| Compound | Symmetry | System | Functional | Work function [eV] | experimental value |
|---|---|---|---|---|---|
| Al3B5 | R-3m | (0001) surface | DFT-r2SCAN | 4.45 | - |
| YInAl | P63/mmc, hexagonal | (10-13) facet | DFT-r2SCAN | 3.87 | - |
| hcp silver | - | (10-10) facet | DFT-r2SCAN | 4.38 | Ag (Fm-3m): work function 4.3 eV (approximate) |
| CsRb8AuO | Cmcm, orthorhombic | (031) facet | DFT-r2SCAN | 2.00 | - |
| Ru3OsSi4 | R-3m | (11-20) surface | DFT-r2SCAN | 5.01 | - |
| MoTc4BeSi2 | I4/mcm, tetragonal | (101) facet | DFT-r2SCAN | 4.70 | - |
| NbP2 | C2/m | (20-1) surface | DFT-r2SCAN | 5.08 | - |
| CoNi | R-3m | (01-12) surface | DFT-r2SCAN | 4.97 | - |